Simulation summary

1. ReRbF₆ in R-3m, No. 166: DFT-PBEsol density ρ 4.798 g/cm^3, mean NN distance 2.024 angstrom, a 7.756 angstrom, lattice parameter c 7.687 angstrom, ⟨dNN⟩ (Rb site, 12-fold coordination) 3.042 angstrom
2. NaSeO₄ in P-1, No. 2: DFT-PBEsol density ρ 3.192 g/cm^3, mean NN distance 1.729 angstrom, a 5.042 angstrom, b 5.814 angstrom, lattice parameter c 6.304 angstrom, ⟨dNN⟩ (Na site, 6-fold coordination) 2.436 angstrom
3. Bi₃Zn₂Mg₂Rb in R-3m, No. 166: DFT (r2SCAN) density ρ 5.947 g/cm^3, mean NN distance 2.923 angstrom, a 4.638 angstrom, lattice parameter c 40.10 angstrom, ⟨dNN⟩ (Rb site, 6-fold coordination) 3.745 angstrom
4. HgSrBaSi in F-43m, No. 216: DFT (r2SCAN) density ρ 5.915 g/cm^3, mean NN distance 3.458 angstrom, a 7.986 angstrom, ⟨dNN⟩ (Si site, 8-fold coordination) 3.458 angstrom
5. Co₆MoTi in P-6m2, No. 187: DFT (r2SCAN) density ρ 9.265 g/cm^3, mean NN distance 2.442 angstrom, a 5.038 angstrom, lattice parameter c 4.055 angstrom, ⟨dNN⟩ (Ti site, 12-fold coordination) 2.528 angstrom
6. Ga5BP4Sb2 in Pmm2: DFT (r2SCAN) density ρ 4.757 g/cm^3, mean NN distance 2.305 angstrom, a 3.901 angstrom, b 11.82 angstrom, lattice parameter c 5.502 angstrom, ⟨dNN⟩ (B site, 4-fold coordination) 2.133 angstrom
7. Ir₂PtCuCo₂Si₆ in Pm, No. 6: DFT (r2SCAN) density ρ 9.144 g/cm^3, mean NN distance 2.293 angstrom, a 6.052 angstrom, b 3.756 angstrom, lattice parameter c 7.666 angstrom, ∠(a, c) of the conventional cell 104.4 °
8. Zn₄MgSe₂Te₃ in R3m, No. 160: DFT (r2SCAN) density ρ 5.067 g/cm^3, mean NN distance 2.558 angstrom, a 4.236 angstrom, lattice parameter c 52.28 angstrom, ⟨dNN⟩ (Zn site, 4-fold coordination) 2.574 angstrom
9. GaCuMn₂N in P4/mmm, No. 123: DFT (r2SCAN) (remark: not the ground state) density ρ 6.881 g/cm^3, mean NN distance 2.138 angstrom, a 3.979 angstrom, lattice parameter c 3.920 angstrom, ⟨dNN⟩ (Cu site, 2-fold coordination) 1.960 angstrom
10. Ru4O5 in Cmcm: DFT (r2SCAN) density ρ 8.501 g/cm^3, mean NN distance 2.017 angstrom, a 3.214 angstrom, b 8.927 angstrom, lattice parameter c 13.19 angstrom, ⟨dNN⟩ (Ru site, 6-fold coordination) 2.148 angstrom
11. Bi₂NaKRb₄ in P-6m2, No. 187: DFT (r2SCAN) density ρ 3.665 g/cm^3, mean NN distance 3.677 angstrom, a 6.072 angstrom, lattice parameter c 11.66 angstrom, ⟨dNN⟩ (Bi site, 11-fold coordination) 3.848 angstrom
12. Zr2NbWN4 in C2/m: DFT (r2SCAN) density ρ 9.560 g/cm^3, mean NN distance 2.209 angstrom, a 10.40 angstrom, b 3.164 angstrom, lattice parameter c 5.536 angstrom, ∠(a, c) of the conventional cell 100.6 °
13. Al₂Pt₂LaAg in P-3m1, No. 164: DFT (r2SCAN) density ρ 9.888 g/cm^3, mean NN distance 2.693 angstrom, a 4.356 angstrom, lattice parameter c 7.060 angstrom, ⟨dNN⟩ (Ag site, 12-fold coordination) 2.845 angstrom
14. MoFeSr₂S₆ in Fm-3m, No. 225: DFT-PBEsol density ρ 4.270 g/cm^3, mean NN distance 2.503 angstrom, a 9.314 angstrom, ⟨dNN⟩ (S site, 2-fold coordination) 2.328 angstrom
15. MnSO₄ in C2/c, No. 15: DFT-PBEsol (remark: not the ground state) density ρ 3.117 g/cm^3, mean NN distance 1.587 angstrom, a 7.955 angstrom, b 5.437 angstrom, lattice parameter c 7.501 angstrom, ∠(a, c) of the conventional cell 97.30 °; vs experimental value: MnSO4 (α, Cmcm): density = 3.46 g/cm³ (X-ray density, from lattice constants)
16. FePO₄ in I4₁/a, No. 88, at 6 GPa: DFT (r2SCAN) density ρ 4.683 g/cm^3, mean NN distance 1.626 angstrom, ⟨dNN⟩ (P site, 8-fold coordination) 2.116 angstrom; vs experimental value: FePO4 (phase not stated) at ambient pressure: density = 3.04 g/cm³
17. Ca₂ScBa₃O₉ in P-3m1, No. 164: DFT (r2SCAN) density ρ 4.620 g/cm^3, mean NN distance 2.309 angstrom, a 6.107 angstrom, lattice parameter c 7.579 angstrom, ⟨dNN⟩ (Ca site, 6-fold coordination) 2.227 angstrom
18. Li9NTe3 in Pm-3m: hybrid DFT (HSE06) density ρ 3.446 g/cm^3, mean NN distance 2.357 angstrom, a 6.049 angstrom, ⟨dNN⟩ (Te site, 10-fold coordination) 2.862 angstrom
19. TaCaNO₂ in Imma, No. 74: hybrid DFT (HSE06) density ρ 6.938 g/cm^3, mean NN distance 2.153 angstrom, a 5.683 angstrom, b 7.894 angstrom, lattice parameter c 5.699 angstrom, ⟨dNN⟩ (Ca site, 12-fold coordination) 2.827 angstrom
20. InPdF₆ in P2/c, No. 13: DFT (r2SCAN) density ρ 5.030 g/cm^3, mean NN distance 2.019 angstrom, a 5.573 angstrom, b 5.112 angstrom, lattice parameter c 7.841 angstrom, ∠(a, c) of the conventional cell 97.71 °
21. C4H6N2S2Si in Pmmn: HSE06+D3 density ρ 1.377 g/cm^3, mean NN distance 1.222 angstrom, a 7.509 angstrom, b 10.21 angstrom, lattice parameter c 5.487 angstrom, ⟨dNN⟩ (Si site, 4-fold coordination) 1.789 angstrom
22. MoNb₂S₈ in C2/m, No. 12: DFT (r2SCAN) density ρ 3.195 g/cm^3, mean NN distance 2.304 angstrom, a 25.03 angstrom, b 4.666 angstrom, lattice parameter c 4.792 angstrom, ∠(a, c) of the conventional cell 90.32 °
23. Mg₂GeSe₄ in Fd-3m, No. 227, +0.75% biaxial strain in the (001) plane: DFT (r2SCAN) density ρ 4.478 g/cm^3, mean NN distance 2.492 angstrom, minimum distance from Mg to its nearest neighbors 2.682 angstrom, distance from Mg to its farthest first-shell neighbor 2.702 angstrom, strain perpendicular to the (001) plane -0.812 %
24. LiGe₂P₃ in Imm2, No. 44: DFT (r2SCAN) density ρ 3.329 g/cm^3, mean NN distance 2.315 angstrom, a 3.777 angstrom, b 11.53 angstrom, lattice parameter c 5.616 angstrom, ⟨dNN⟩ (Li site, 4-fold coordination) 2.423 angstrom
25. Sc4NiPt3Cu4Sn4 in P-43m, +1% biaxial strain in the (001) plane: DFT (r2SCAN) density ρ 9.656 g/cm^3, mean NN distance 2.757 angstrom, minimum distance from Sc to its nearest neighbors 2.762 angstrom, distance from Sc to its farthest first-shell neighbor 3.314 angstrom, strain perpendicular to the (001) plane -1.801 %
26. Mn₁₂La in I4/mmm, No. 139: DFT (r2SCAN) (remark: doubtful) density ρ 6.250 g/cm^3, mean NN distance 2.645 angstrom, a 9.071 angstrom, lattice parameter c 5.154 angstrom, average distance from the Mn site to the atoms in its nearest-neighbour shell 2.772 angstrom
27. SmNaTl₂Cl₆ in Fm-3m, No. 225: DFT-PBEsol density ρ 4.496 g/cm^3, mean NN distance 2.855 angstrom, a 10.55 angstrom, ⟨dNN⟩ (Tl site, 12-fold coordination) 3.730 angstrom
28. LaLiO₂ in R-3m, No. 166: DFT-PBEsol density ρ 5.268 g/cm^3, mean NN distance 2.417 angstrom, a 3.608 angstrom, lattice parameter c 14.91 angstrom, ⟨dNN⟩ (O site, 6-fold coordination) 2.426 angstrom
29. CdPbHg4Zn2Te8 in Cm: DFT (r2SCAN) density ρ 6.978 g/cm^3, mean NN distance 2.777 angstrom, a 30.98 angstrom, b 4.556 angstrom, lattice parameter c 7.744 angstrom, ∠(a, c) of the conventional cell 98.17 °
30. Mo₅W₂Ta in P4₂/mmc, No. 131: DFT (r2SCAN) density ρ 13.39 g/cm^3, mean NN distance 2.737 angstrom, a 6.341 angstrom, lattice parameter c 6.341 angstrom
31. Co3PdMn2 in Amm2: DFT-PBEsol (remark: doubtful) density ρ 9.904 g/cm^3, mean NN distance 2.421 angstrom, a 3.996 angstrom, b 2.503 angstrom, lattice parameter c 13.18 angstrom, ⟨dNN⟩ (Mn site, 12-fold coordination) 2.497 angstrom
32. Pt₇Ru₂ in P-31m, No. 162: DFT-PBEsol density ρ 19.75 g/cm^3, mean NN distance 2.709 angstrom, a 4.764 angstrom, lattice parameter c 6.707 angstrom, ⟨dNN⟩ (Ru site, 12-fold coordination) 2.729 angstrom